Simulation summary

* Al at the (10-13)[1-210] symmetric tilt grain boundary in hcp Ru, most stable site, one solute atom per 0.67 nm²: r2SCAN nearest Ru neighbour distance from the Al solute 2.51 Å, Bader charge of the Al solute 1.99 e, site volume of the Al solute from Voronoi tessellation 14.2 Å³